Ga4P2AsSb (space group P3m1), -1.5% biaxial strain in the (0001) plane
functional: PBEsol
strain-induced change in total energy: 5.646 meV per atom
mean in-plane stress σ∥ (positive = tensile): -2.585 GPa